First-principles data

detailed balance with unit sticking on r2SCAN+rVV10//rev-vdW-DF2 gives Al(acac)Cl2 adsorbed on Al-terminated Ni2Al3(10-11) (acac: acetylacetonate) (remark: the same calculation in rev-vdW-DF2 missed its lab check on binding energies) a desorption rate constant at 200 °C, log10(k/s⁻¹) of -12.8, a desorption rate constant at 300 °C, log10(k/s⁻¹) of -7.2 and a desorption rate constant at 400 °C, log10(k/s⁻¹) of -3.3.